DFT results

In experiments on InP (F-43m), the electron affinity is 4.4 eV (approximate value).
Task: estimate the DFT-HSE06 result for wurtzite indium monophosphide (10-10) (InP termination above InP, from the bulk band edges).
Answer: electron affinity 4.0 eV

Q: What does DFT-r2SCAN give for titanium oxide sulfate (021) (C2/c, #15) (O (out of TiO) termination above a half-occupied layer of O, S (out of O<sub>2</sub>S), 2 O, O, Ti, O, a half-occupied layer of O and S, from the bulk band edges)?
A: The electron affinity is 7.1 eV.

Task: estimate the r2SCAN+rVV10 result for the (10-11) surface of BaSrSeS (R3m) (ending in half a plane of Ba over S, from the bulk band edges).
Answer: electron affinity 1.3 eV

Q: What does DFT-r2SCAN give for the (001) surface of CsUVO6 (P21/c) (ending in O over O and U, from the bulk band edges)?
A: The electron affinity is 3.9 eV.

Task: estimate the DFT-HSE06 result for ordered Mg<sub>0.125</sub>Zn<sub>0.875</sub>O (21-30) (P3m1, #156) (Zn<sub>2</sub>O<sub>2</sub> termination above Zn<sub>2</sub>O<sub>2</sub> and Zn<sub>2</sub>O<sub>2</sub>, from the bulk band edges).
Answer: electron affinity 4.3 eV

Task: estimate the DFT-HSE06 result for Tb<sub>3</sub>InS<sub>6</sub> (010) (Pnnm, #58) (a half-occupied layer of In termination above S, from the bulk band edges) (remark: 4f levels left out).
Answer: electron affinity 5.0 eV

Task: estimate the DFT-HSE06 result for silicon oxide phosphate (2-1-16) (R-3, #148) (O (out of 3 O) termination above 2 O, SiO, 2 O (out of 3 O) and O, from the bulk band edges).
Answer: electron affinity 3.6 eV

Task: estimate the DFT-HSE06 result for MnGa<sub>2</sub>F<sub>6</sub> (11-1) (C2/c, #15) (F (out of GaF<sub>4</sub>) termination above Ga, GaF<sub>3</sub> (out of GaF<sub>4</sub>) and F, from the bulk band edges).
Answer: electron affinity 2.7 eV

Q: What does DFT-HSE06 give for the (10-1) surface of CuSnF6 (P-1) (ending in half a plane of F over 2 F, CuSn, 2 F and 2 F, from the bulk band edges)?
A: The electron affinity is 5.3 eV.

Task: estimate the r2SCAN+rVV10 result for the (110) surface of Ag2Ga2TeSe3 (C2) (ending in Te over Ga, from the bulk band edges).
Answer: electron affinity 4.6 eV

Task: estimate the r2SCAN+rVV10 result for BaCa<sub>2</sub>Te<sub>3</sub> (10-10) (P-3m1, #164) (a half-occupied layer of BaTe termination above CaTe, from the bulk band edges).
Answer: electron affinity 2.7 eV

Q: What does DFT-HSE06 give for Ca<sub>3</sub>Cu<sub>2</sub>Zn<sub>2</sub>As<sub>4</sub> (0001) (P-3m1, #164) (Zn termination above As, from the bulk band edges)?
A: The electron affinity is 3.2 eV.

Q: What does DFT-r2SCAN give for rock-salt sodium hydride (110) (NaH termination above NaH, from the bulk band edges)?
A: The electron affinity is 0.3 eV.

Q: What does DFT-HSE06 give for the (11-1) surface of SrY2RhO6 (P21/c) (ending in O over Y2O and O, from the bulk band edges)?
A: The electron affinity is 2.2 eV.

Q: What does DFT-r2SCAN give for Al<sub>4</sub>CON<sub>2</sub> (110) (I-42m, #121) (Al<sub>2</sub>N<sub>2</sub> termination above Al<sub>2</sub>CO, from the bulk band edges)?
A: The electron affinity is 2.9 eV.

Q: What does DFT-r2SCAN give for the (110) surface of HgF2 (Fm-3m) (ending in HgF2 over HgF2, from the bulk band edges)?
A: The electron affinity is 6.2 eV.

Task: estimate the DFT-r2SCAN result for apatite-type strontium vanadate fluoride (0001) (a half-occupied layer of Sr termination above 3 O, from the bulk band edges).
Answer: electron affinity 1.7 eV

Q: What does DFT-HSE06 give for the (001) surface of AgIn2AsS2 (I-4m2) (ending in half a plane of Ag over S, from the bulk band edges)?
A: The electron affinity is 4.9 eV.

Task: estimate the DFT-r2SCAN result for YBiO<sub>3</sub> (010) (Pnma, #62) (a half-occupied layer of BiO termination above O, from the bulk band edges).
Answer: electron affinity 1.5 eV

Task: estimate the DFT-HSE06 result for Ag<sub>2</sub>SiS<sub>3</sub> (010) (P2<sub>1</sub>/c, #14) (Ag termination above S, a half-occupied layer of S, S, Si and Ag, from the bulk band edges).
Answer: electron affinity 3.8 eV

Task: estimate the r2SCAN+rVV10 result for GeSbTe<sub>3</sub> (0001) (R-3, #148) (3 Te termination above Ge, from the bulk band edges).
Answer: electron affinity 4.4 eV

Task: estimate the DFT-HSE06 result for C<sub>8</sub>H<sub>12</sub>MnN<sub>10</sub>O<sub>2</sub> (010) (Cc, #9) (H termination above H, 2 H, C<sub>2</sub>N (out of C<sub>2</sub>ON<sub>3</sub>), N, H, C, CN, H, ON<sub>2</sub> (out of C<sub>2</sub>ON<sub>3</sub>) and H, from the bulk band edges).
Answer: electron affinity 1.2 eV

Q: What does r2SCAN+rVV10 give for C<sub>8</sub>H<sub>8</sub>BF<sub>2</sub>LiN<sub>2</sub>O<sub>4</sub> (010) (P2<sub>1</sub>/m, #11) (O (out of ON) termination above O, C, LiBF<sub>2</sub>, C, O, ON, C, 2 H, C, C, 2 H, 2 H, C, C, 2 H, C, ON, O, C, LiBF<sub>2</sub>, C, O, ON and C, from the bulk band edges)?
A: The electron affinity is 4.5 eV.

Q: What does DFT-HSE06 give for the (100) surface of Ba2Hf3O8 (C2/m) (ending in Ba over 4 O, from the bulk band edges)?
A: The electron affinity is -1.8 eV.

Task: estimate the DFT-r2SCAN result for BeZnSn<sub>2</sub>As<sub>4</sub> (001) (I-4, #82) (a half-occupied layer of As termination above BeSn, from the bulk band edges).
Answer: electron affinity 4.3 eV

Task: estimate the DFT-HSE06 result for Cs<sub>2</sub>Mn<sub>3</sub>Te<sub>4</sub> (010) (Ibam, #72) (Mn termination above CsTe<sub>2</sub>, from the bulk band edges).
Answer: electron affinity 2.9 eV

Q: What does DFT-HSE06 give for Sr<sub>2</sub>PdIrO<sub>6</sub> (100) (C2/m, #12) (Sr termination above O, from the bulk band edges) (remark: The ionisation energy lies outside the usual range, so it may be wrong)?
A: The electron affinity is 0.6 eV.

Q: What does DFT-r2SCAN give for the (110) surface of CsNbB2O6 (Pmn21) (ending in B over 2 O, from the bulk band edges)?
A: The electron affinity is 2.6 eV.

Q: What does DFT-HSE06 give for indium tellurate (10-10) (P321, #150) (2 O termination above O, from the bulk band edges)?
A: The electron affinity is 6.2 eV.

Task: estimate the DFT-HSE06 result for Cu<sub>2</sub>ZnSiTe<sub>3</sub>S (010) (Cm, #8) (Te termination above Cu, from the bulk band edges).
Answer: electron affinity 4.3 eV

Q: What does r2SCAN+U give for nickel(II) metavanadate (100) (C2/c, #15) (2 O termination above V and O, from the bulk band edges)?
A: The electron affinity is 6.4 eV.

Task: estimate the DFT-r2SCAN result for InPS<sub>4</sub> (001) (I-4, #82) (a half-occupied layer of In termination above 2 S, from the bulk band edges).
Answer: electron affinity 4.0 eV